With rev-vdW-DF2, we obtain for Ir(CH3NC(CH3)NCH2)(CO)2 adsorbed on Ir(111) precovered with 6.2 CN per nm² (supercell area of 1.61 nm²) (remark: the layer rearranges into a higher form than its reference, and a lower one may exist; the search may have missed a lower arrangement of the layer) a longest Ir-C bond length within the adsorbate of 1.87 Å and a longest C-O bond length within the adsorbate of 1.15 Å.